Simulation summary

gaseous MoCl2Br3, name: tribromodichloromolybdenum by ωB97M-V//ωB97X-D3(BJ) => Mo 4d share of the extra electron's orbital in the relaxed anion 63 %, Br 4p share of the extra electron's orbital in the relaxed anion 23 %, Cl 3p share of the extra electron's orbital in the relaxed anion 12 %, root-mean-square radius of the extra electron's orbital in the relaxed anion 1.8 Å
gaseous MoCl5(SH), name: pentachloro(sulfanyl)molybdenum by ωB97M-V//ωB97X-D3(BJ) => Mo 4d share of the extra electron's orbital in the relaxed anion 62 %, Cl 3p share of the extra electron's orbital in the relaxed anion 34 %, root-mean-square radius of the extra electron's orbital in the relaxed anion 1.7 Å